Within r²SCAN+rVV10, a freestanding (011)-oriented ZrO2 thin film 8 cation layers thick, cut from the ferroelectric orthorhombic Pca2_1 phase (P ∥ c, 4 H2O(ads) per face, 38 Å² cell) (remark: not checked against measurements; includes the effect of the field from its faces' net charge) is found to have an excess stress per face along the cell's 5.27 Å edge (positive if tensile) of -1.16 N/m, an excess stress per face perpendicular to the cell's 5.27 Å edge (positive if tensile) of -1.92 N/m and a magnitude of the shear excess stress per face along the cell's 5.27 Å edge of 0.11 N/m.